First-principles data

amorphous Al2O3 film surface with an areal OH density of 7.2/nm², MoO2Cl2 adsorbed on a full inhibitor layer of butylamine (bound by BuNH2 + OH* → C4H10N* + H2O; 3.6 per nm²), less one molecule per cell,, surface cell area 1.11 nm²; transition-state theory on optB88-vdW//r²SCAN+rVV10 (remark: not checked against measurements; one patch of a glass that a learned potential made; the slab has a lower form; with estimated vibrations); activation energy for molecular desorption from the Arrhenius equation at 400 °C: 1.23 eV; lg(k_des/s⁻¹), molecular desorption, T = 250 °C: 6.0; lg(k_des/s⁻¹), molecular desorption, T = 400 °C: 8.7; lg(k_des/s⁻¹), molecular desorption, T = 550 °C: 10.3
Mo(110) (clean surface), trichloro(cyclopentadienyl)hafnium adsorbed, surface cell area 1.12 nm²; transition-state theory on r²SCAN+rVV10 (remark: the adsorbed molecule has a nearly broken bond); activation energy for molecular desorption from the Arrhenius equation at 250 °C: 3.16 eV; log10 of the pre-exponential factor for molecular desorption in s⁻¹ at 250 °C: 18.5; lg(k_des/s⁻¹), molecular desorption, T = 150 °C: -19.1; lg(k_des/s⁻¹), molecular desorption, T = 250 °C: -11.9; lg(k_des/s⁻¹), molecular desorption, T = 350 °C: -7.1; lg(k_des/s⁻¹), molecular desorption, T = 450 °C: -3.6